DFT results

[DFT-PBEsol] Ca3NF3 in Pm-3m: n_avg (long-wavelength limit, mean over directions) = 1.854, extraordinary minus ordinary refractive index = 0.000
[DFT-PBEsol] CaMgS2 in P4/mmm: n_avg (long-wavelength limit, mean over directions) = 2.355, extraordinary minus ordinary refractive index = -0.007
[DFT-PBEsol] CdMg3O4 in Cmmm: n_avg (long-wavelength limit, mean over directions) = 1.965
[DFT-PBEsol] Ti2SnGeO8 in Cmmm: n_avg (long-wavelength limit, mean over directions) = 2.425
[DFT-PBEsol] Al2CO (aluminum monoxycarbide) in I-42d: n_avg (long-wavelength limit, mean over directions) = 2.389, extraordinary minus ordinary refractive index = -0.041; vs experiment: Al2CO (hexagonal, P63mc): refractive index 2.16 (at 589 nm, along c)
[DFT-PBEsol] BaGaPO in P3m1: n_avg (long-wavelength limit, mean over directions) = 2.799
[DFT-PBEsol] ScInN2 in R-3m: n_avg (long-wavelength limit, mean over directions) = 3.010, extraordinary minus ordinary refractive index = -0.090
[DFT-PBEsol] BeZnTe2 in P-4m2, -1.6% uniaxial strain along [110]: n_avg (long-wavelength limit, mean over directions) = 2.872
[DFT-PBEsol] KLiO in P4/nmm: n_avg (long-wavelength limit, mean over directions) = 1.794, extraordinary minus ordinary refractive index = 0.019
[DFT (r2SCAN)] KNaLi2Be4Sb3P in Cm (remark: doubtful): n_avg (long-wavelength limit, mean over directions) = 2.941
[r2SCAN+D3(BJ)-ATM] Sn6SiO8 in F-43m (remark: doubtful: the cells may differ in a second way, such as a distortion that only some of them made, so their differences needn't come from the stated change): n_avg (long-wavelength limit, mean over directions) = 2.240
[DFT-PBEsol] BaSrAsBr in R3m: n_avg (long-wavelength limit, mean over directions) = 2.476